Simulation summary

r²SCAN+U shifted to the HSE06 gap gives GaAlV$_{2}$O$_{6}$ (R3) a real part of the refractive index at 589 nm with the electric field perpendicular to c of 2.12 and a refractive index n$_{c}$ at 589 nm of 2.08.